DFT results

rev-vdW-DF2 gives As1 P1 Pb1 Si1 in R3m, no. 160 a length of lattice vector a of 3.435 angstrom, a cell length c of 27.56 angstrom, a density ρ of 6.036 g/cm^3 and a nearest-neighbor distance averaged over all atoms of 2.444 angstrom.

PBEsol predicts that Ge3SiO8 in C2/m has a length of lattice vector a of 8.723 angstrom, a length of lattice vector b of 5.672 angstrom, a cell length c of 4.378 angstrom, a density ρ of 5.734 g/cm^3, a nearest-neighbor distance averaged over all atoms of 1.827 angstrom and a ∠(a, c) of the conventional cell of 90.20 °.

PBE+D3(BJ) gives W2Re2S4TeSe3 in Pm (at 1.5 GPa) a length of lattice vector a of 5.580 angstrom, a length of lattice vector b of 3.198 angstrom, a cell length c of 12.41 angstrom, a density ρ of 9.244 g/cm^3, a nearest-neighbor distance averaged over all atoms of 2.444 angstrom and a minimum first-shell distance around Re of 2.360 angstrom.

PBEsol predicts that Al2 Ga1 N4 Sc1 in P-42m, no. 111 (-1.6% biaxial strain in the (001) plane) has a length of lattice vector a of 4.439 angstrom, a cell length c of 4.650 angstrom, a density ρ of 4.072 g/cm^3, a nearest-neighbor distance averaged over all atoms of 1.929 angstrom, a minimum first-shell distance around N of 1.903 angstrom and a longest N bond length in the first coordination shell of 2.045 angstrom.